First-principles data

formula & symmetry & system & theory & remark & result \\
\hline
Pd₄InAl & Pmc2₁ & - & r2SCAN+rVV10 & - & formation energy per atom -0.68 eV/atom \\
Chevrel-phase MgMo₃Se₄ & P1̄ & - & r2SCAN+rVV10 & - & cell volume per atom 19.9 Å^3/atom \\
KIr₂PtGa₄(111) surface & P4/mmm & - & r2SCAN meta-GGA & perhaps lowered by a distortion & E_surf 0.72 J/m^2 \\
AlAs (aluminum arsenide) & P6₃mc & Ge replacing As & the study of a defect (r2SCAN+rVV10, along one configuration coordinate) & - & Huang-Rhys factor of the defect 7.0; acceptor emission bandwidth at RT 0.30 eV \\